VO2 [C2/m] by r2SCAN+U (remark: the magnetic order is undecided) -> max. atomic moment 1.45 μ_B, saturation magnetization 0.32 T, energetic preference for ferromagnetism over the lowest-lying alternative ordering 0.0 meV per magnetic atom
Hf2Zn2GeSi [I4mm], (112) surface by r2SCAN -> surface energy per unit area 1.11 J m⁻²
Pt2Se3 [R-3m] by r2SCAN+rVV10 -> shear modulus 34 GPa, Young's modulus of elasticity 86 GPa
TiWAs4 [C2/m] by r2SCAN -> cell volume per atom 17.2 Å³/atom
matlockite-type BiOI(001) by r2SCAN+rVV10 -> E_vac − E_VBM 6.60 eV
Y7Cu16TaO32 [C2] by r2SCAN+U (remark: the magnetic order is undecided) -> max. atomic moment 0.64 μ_B, saturation magnetization 0.00 T, energetic preference for ferromagnetism over the lowest-lying alternative ordering -1 meV per magnetic atom
FeIr8 [I4/mmm], neutral Fe vacancy by r2SCAN -> total magnetic moment change ΔM upon vacancy formation -3.62 μ_B
FrRb11(OCN)11(SCN) [P1] by r2SCANh -> ΔHf -1.01 eV per atom
SnTe [Pm-3m] by r2SCAN+rVV10 -> shear modulus 7 GPa, Young's modulus of elasticity 19 GPa [expt.: SnTe (Fm-3m): shear modulus 19.7 GPa (ultrasonic pulse echo), Young's modulus 51.2 GPa (ultrasonic pulse echo)]
TaMo3Au2 [P21/m], (001) surface by r2SCAN -> r²SCAN adsorption energy E_ads of molecularly adsorbed H2O -0.25 eV
KBa3SbTe2 [Cc] by r2SCAN+rVV10 -> net magnetization 0.00 μB/atom
Y2Zr2O7 [Fd-3m] by r2SCAN -> ε_inf 4.37, lowest optical phonon frequency ω_opt(Γ) 52 cm⁻¹, frequency of the highest optical mode at the Γ point (LO–TO splitting included) 778 cm⁻¹
CdZn6O7 [R3] by HSE06 -> net magnetization 0.00 μB/atom
LaAc3O4Te2 [C2/m] by HSE06 -> calculated direct band gap 2.92 eV, calculated Eg^SOC 2.64 eV, theoretical density 7.89 g/cc, energy above the convex hull of competing phases 3 meV per atom
RbBa2Sr2Ca2H5S4 [I4/mmm], (112) surface by r2SCAN -> surface energy per unit area 0.41 J m⁻²
orthorhombic PdSe2, start: HSE06 by GW (G0W0 from HSE06) -> calculated band-gap energy 0.72 eV [expt.: band gap 0.4 eV (distorted pyrite-type orthorhombic)]
Ag3VS4 [Pmn2_1] by r2SCAN+rVV10 -> theoretical density 4.83 g/cc, energy above the convex hull of competing phases -5 meV per atom, energy of cohesion 3.81 eV per atom
Sr3Nb2O7 [I4/mmm] by r2SCAN+rVV10 -> shear modulus 79 GPa, Young's modulus of elasticity 205 GPa
TiAl2(20-1) [C2/m] by PBEsol -> surface energy per unit area 1.86 J m⁻²
Sr2CuAsTe [P63/mmc], neutral Te vacancy, Te-rich by r2SCAN+rVV10 -> energy of formation 4.20 eV
CuAl(111) [Pm-3m] by r2SCAN -> electron work function 4.60 eV
Nb4FeOs3Sb4 [P-43m] by r2SCAN -> cell volume per atom 19.3 Å³/atom
TaNb2CdP2S2 [P-6m2] by r2SCAN -> shear modulus 37 GPa, Young's modulus of elasticity 99 GPa
stannite Cu2CdSiTe4 [I-42m], interstitial H by r2SCAN, against HSE06's band edges -> donor CTL below the CB minimum 0.78 eV, acceptor transition level relative to the valence band maximum 0.50 eV, deepest defect level measured from the nearest band edge 0.50 eV, E_f(H_i⁺, EF = E_VBM) 1.29 eV
Ni5Ta4O15 [R-3] by r2SCAN -> ΔHf -2.24 eV per atom
La3Al8C8 [P-3m1] by r2SCAN -> theoretical density 4.42 g/cc, energy above the convex hull of competing phases 86 meV per atom, energy of cohesion 5.57 eV per atom, Fermi-level density of states 0.19 per eV per atom
Tl2TeO6 [P4_2/mnm], face: (0 0 1) by PBEsol, with faces that a learned potential relaxed and DFT didn't -> formation energy of a 5 nm nanoparticle from MLIP-relaxed slabs (no DFT relaxation) -0.724 eV per atom
Pb2Y4N3 [R-3m] by r2SCAN -> theoretical density 7.72 g/cc, energy of cohesion 5.43 eV per atom, Fermi-level density of states 0.377 per eV per atom
CsBa3Mg7Al9N16(3-10) [P1] by r2SCAN -> surface energy per unit area 1.12 J m⁻²
KBaMgMn2As3 [P4/nmm] by r2SCAN+rVV10 -> Wulff-averaged surface energy 0.44 J m⁻², largest {hkl} Wulff area fraction 61 %, flatness of the equilibrium crystal shape 3.95, elongation of the Wulff polyhedron 1, equilibrium morphology sphericity 0.69, nanoparticle formation energy (size 5 nm) -0.798 eV per atom
Li2Mg(CO3)2·2H2O [P2_1/c] by r2SCAN+rVV10 -> net magnetization 0.00 μB/atom
Cs4CaH4S(100) [I4/m] by r2SCAN+rVV10 -> surface energy per unit area 0.26 J m⁻²